copper (Cu) by rVV10 -> N(E) within ~0.2 eV of EF 0.305 states/eV per atom, average Fermi velocity 10.92 10⁵ m/s
Ta2W2Mo in Fmm2, (010)-oriented surface, 6.8 Å film by r2SCAN meta-GGA (remark: doubtful) -> N(E) within ~0.2 eV of EF 0.904 states/eV per atom
Li3In in Fm-3m by RPBE -> N(E) within ~0.2 eV of EF 0.399 states/eV per atom, average Fermi velocity 8.508 10⁵ m/s
Li2ZnSi3 in P3m1, (11-20)-oriented surface, 6.1 Å film by GGA-PBEsol -> N(E) within ~0.2 eV of EF 0.361 states/eV per atom
TiSTe in P3m1 by PBE+D3(BJ) -> N(E) within ~0.2 eV of EF 0.435 states/eV per atom, average Fermi velocity 3.229 10⁵ m/s
VP, (10-10) film, about 8 Å thick, with Se for the outermost P by GGA-PBEsol -> N(E) within ~0.2 eV of EF 1.015 states/eV per atom, spin polarization around the Fermi energy -1.93 %, largest local spin magnetic moment μ_spin 0.212 μB
MgPb in Pmma by GGA-PBEsol (remark: doubtful: the k-mesh, or the interpolation on it, may be too coarse) -> N(E) within ~0.2 eV of EF 0.395 states/eV per atom
HfWO4 in Pmn21, (100)-oriented surface, 7.6 Å film by r2SCAN meta-GGA -> N(E) within ~0.2 eV of EF 0.252 states/eV per atom